DFT results

1. diffusion of the pair of substitutional Ru and a vacancy on Al sites along the Σ5 (310)[001] symmetric tilt grain boundary in L12 Al3Sc: DFT-PBEsol (remark: not checked against measurements) defect formation energy at the boundary minus that of the same defect in bulk Al3Sc -2.56 eV